First-principles data

At the r²SCAN level, Ba$_2$In$_4$Sn$_3$Ge (space group #115) shows an average interband ε₂ between 800 and 2500 nm of 21.

At the HSE level, Bi$_2$CuSbSe$_5$ (space group #36) shows a calculated VBM–CBM gap of 0.66 eV.

At the r²SCAN shifted to the HSE06 gap+SOC level, CaYbI$_4$ (space group #10) shows a calculated offset of the absorption onset above the band gap of 0.01 eV, a direct optical absorption onset E$_{onset}$ at 10 μm⁻¹ of 6.73 eV, a 589 nm absorption coefficient due to k-conserving transitions of 0.00 per μm and a limiting efficiency of a 0.5-micrometre-thick solar cell based on the direct absorption spectrum of 11.9 %.

According to r²SCAN, Y2Cu (space group C2/m) has a Bader volume averaged over Y sites of 23.9 Å³ and a Bader volume averaged over Cu sites of 29.0 Å³.

At the r²SCAN level, RuRhPdPt (space group #99) shows a minimum Ru–Rh interatomic distance of 2.61 Å, a first-neighbor distance r(Pd–Pd) of 2.71 Å and a first-neighbor distance r(Pt–Pt) of 2.71 Å.

According to r²SCAN, Pt2Ge5 (space group C2/c) has a Bader partial charge averaged over Pt sites of -0.97 e and a Bader partial charge averaged over Ge sites of 0.39 e.

According to r²SCAN, Rb$_3$Sr$_2$BiO$_6$ (space group #12) has an O 2p orbital occupancy per atom of 5.2 and a barycentre of the filled part of the O 2p band referenced to the valence band edge E$_v$ of -0.90 eV.

According to r²SCAN+rVV10, BaTe$_6$ (space group #11) (remark: elastically unstable) has a density ρ of 5.89 g/cc.

According to r²SCAN+rVV10, Mn$_2$SnSe$_4$ (space group #62) has an electric field gradient V$_{zz}$ at Sn of -2.33 ×10²¹ V/m² and an EFG asymmetry parameter η at the Sn site of 0.70.

According to r²SCAN, CuZn$_3$ (space group #194) has a CIELAB lightness L* of 80, an a* of -7, a CIELAB b* (+ yellow, − blue) of -10 and a CIELAB chroma of 12.

According to r²SCAN, Ac$_5$Sn$_2$O$_{12}$ (space group #12) has a Bader volume averaged over Ac sites of 22.5 Å³, a Bader volume averaged over Sn sites of 10.2 Å³ and a Bader volume averaged over O sites of 16.2 Å³.

At the r²SCAN level, CmCH (space group #12) shows an average volume per atom of 13.9 Å^3/atom.